famatinite Cu3SbS4, substitutional Te impurity at the Sb site (Te_{Sb}), on 1 of 4 sublattice sites | DFT-LDA | density of states within about 0.4 eV of the Fermi level: 0.345 states/eV per atom
KFr3Cl4 [Cmmm] | HSE | computed band gap: 5.46 eV
ordered GeS1.5Se0.5 [Cm], substitutional I impurity at the Se site (I_{Se}), on 1 of 6 sublattice sites | DFT-LDA (remark: doubtful: the moment doesn't fit the electron count, so bands are partly filled on this k-mesh) | net spin moment of the cell: 0.556 μB | largest spin moment on one atom: 0.064 μB
Mg3Ga [R-3m] | GGA-PBEsol | lowest optical phonon at the zone centre (negative if imaginary): 57.48 cm⁻¹
(0 1 0) ordered Cd0.4Hg0.2Zn0.4S surface [Cm], 7.9 Å thick | r2SCAN+D3(BJ)-ATM | electron affinity: 4.15 eV
VTi3C2P2 [P3m1], substitutional Nb impurity at the vanadium site (Nb_{V}), on 1 of 4 sublattice sites | r2SCAN+rVV10 | density of states within about 0.4 eV of the Fermi level: 0.422 states/eV per atom
MoZr3Hf2N6 [P31m], neutral Mo-on-Hf antisite (Mo_{Hf}), 36-atom supercell, referenced to the pure elements | LAK (remark: doubtful: it includes the strain energy of another functional's geometry) | formation energy: 3.38 eV
Ir5Cr, (10-10)-oriented slab, thickness ≈ 12 Å, indexed as {11-20} in the underlying hexagonal cell | HSE12s | computed band gap: 0.00 eV